We ran r2SCAN on Hf2NbPd9 in P4/mmm and found that its shortest Hf–Pd bond length is 2.80 Å, its shortest Nb–Pd bond length is 2.81 Å and its distance between nearest palladium atoms is 2.81 Å. When Rb₂K₃RuO₆ in C2/m, no. 12 is calculated with r2SCAN, the shortest Ru–O bond length is 1.87 Å, the shortest K–O bond length is 2.58 Å and the shortest Rb–O bond length is 2.77 Å. When Ca4Sb3 in Pbam is calculated with r²SCAN+rVV10, the distance between nearest antimony atoms is 2.89 Å and the shortest Ca–Sb bond length is 3.01 Å. When NaFe2Mo3O12 in P-1 is calculated with r²SCAN+U, the shortest Mo–O bond length is 1.72 Å, the shortest Fe–O bond length is 1.95 Å and the shortest Na–O bond length is 2.33 Å. We ran r2SCAN on La₂Mg₄RhAg in Amm2, no. 38 and found that its shortest La–Rh bond length is 2.59 Å, its shortest Mg–Rh bond length is 2.78 Å, its shortest Mg–Ag bond length is 2.83 Å and its shortest La–Ag bond length is 3.00 Å. We ran r2SCAN on Ti₄GeAs₇ in Pm, no. 6 and found that its shortest Ge–As bond length is 2.53 Å, its distance between nearest arsenic atoms is 2.56 Å, its shortest Ti–As bond length is 2.61 Å and its shortest Ti–Ge bond length is 2.64 Å. When Pb₂BiSbO₈ in Cmmm, no. 65 is calculated with r2SCAN, the shortest Sb–O bond length is 1.99 Å, the shortest Pb–O bond length is 2.18 Å and the shortest Bi–O bond length is 2.24 Å. When UPtGe in Imm2, no. 44 is calculated with r2SCAN, the shortest Pt–Ge bond length is 2.54 Å, the shortest U–Ge bond length is 3.05 Å and the shortest U–Pt bond length is 3.07 Å. We ran r2SCAN on Zr₆Sb₂N in C2/m, no. 12 and found that its shortest Zr–N bond length is 2.29 Å and its shortest Zr–Sb bond length is 2.89 Å. We ran r2SCAN on Ti₄MoCu₃ in P4/mmm, no. 123 and found that its shortest Ti–Cu bond length is 2.66 Å and its shortest Ti–Mo bond length is 2.67 Å. When CH₃NH₃SnI₃ in Pm, no. 6 is calculated with r²SCAN+rVV10, the shortest N–H bond length is 1.02 Å, the shortest H–C bond length is 1.09 Å, the shortest H–I bond length is 2.71 Å and the shortest Sn–I bond length is 2.96 Å. We ran r2SCAN on La₂OSeF₂ in P6₃/m, no. 176 and found that its shortest La–O bond length is 2.38 Å, its shortest La–F bond length is 2.49 Å and its shortest La–Se bond length is 3.18 Å. We ran r²SCAN+U+rVV10 on Na₂MoCl₆ in R3̄, no. 148 and found that its shortest Mo–Cl bond length is 2.41 Å and its shortest Na–Cl bond length is 2.76 Å. We ran r2SCAN on Sc₇Ni₃ in P6₃mc, no. 186 and found that its shortest Sc–Ni bond length is 2.58 Å. We ran r²SCAN+U+rVV10 on manganese tungstate in C2/c, no. 15 and found that its shortest W–O bond length is 1.78 Å and its shortest Mn–O bond length is 2.11 Å. When TcAl12 in Im-3 is calculated with r2SCAN, the shortest Tc–Al bond length is 2.69 Å. When Sr₃ZnGe₃ in C2/m, no. 12 is calculated with r2SCAN, the distance between nearest germanium atoms is 2.63 Å, the shortest Zn–Ge bond length is 2.63 Å and the shortest Sr–Ge bond length is 3.20 Å. We ran r²SCAN+U on Ca3FeAlZr2SiO12 in I-42d and found that its shortest Si–O bond length is 1.64 Å, its shortest Al–O bond length is 1.78 Å, its shortest Fe–O bond length is 1.88 Å, its shortest Zr–O bond length is 2.06 Å and its shortest Ca–O bond length is 2.37 Å. When Sc₆Zn₃Al in P2₁/m, no. 11 is calculated with r2SCAN, the shortest Sc–Zn bond length is 2.76 Å, the shortest Sc–Al bond length is 2.82 Å and the distance between nearest scandium atoms is 2.96 Å. We ran r2SCAN on Y3HfZn4 in P4/mmm and found that its shortest Hf–Zn bond length is 2.86 Å and its shortest Y–Zn bond length is 3.06 Å. We ran r2SCAN on LiRaYO₃ in Cmcm, no. 63 and found that its shortest Li–O bond length is 1.90 Å, its shortest Y–O bond length is 2.26 Å and its shortest Ra–O bond length is 2.85 Å. When Ca₃PtGa₃Si₂ in P6̄2m, no. 189 is calculated with r2SCAN, the shortest Ga–Si bond length is 2.68 Å, the shortest Pt–Ga bond length is 2.72 Å and the shortest Ca–Pt bond length is 2.91 Å. We ran r2SCAN on Ba2Pd6SnP in R-3m and found that its shortest Pd–P bond length is 2.34 Å, its shortest Pd–Sn bond length is 2.64 Å and its shortest Ba–Pd bond length is 3.38 Å. We ran r2SCAN on Sc₂CrIrO₈ in Cmmm, no. 65 and found that its shortest Cr–O bond length is 1.82 Å, its shortest Ir–O bond length is 1.88 Å and its shortest Sc–O bond length is 2.07 Å.